Task: estimate the r2SCAN result for TaMo2 in I4/mmm.
Answer: imaginary part of the interband dielectric function at 3 eV 25 and imaginary part of the interband dielectric function at 5 eV 20

Q: What does r2SCAN give for TiMnIrAl in I-4m2?
A: The avg. Bader vol. (Ti) is 9.5 Å^3, the avg. Bader vol. (Mn) is 13.3 Å^3, the avg. Bader vol. (Ir) is 27.7 Å^3 and the avg. Bader vol. (Al) is 7.1 Å^3.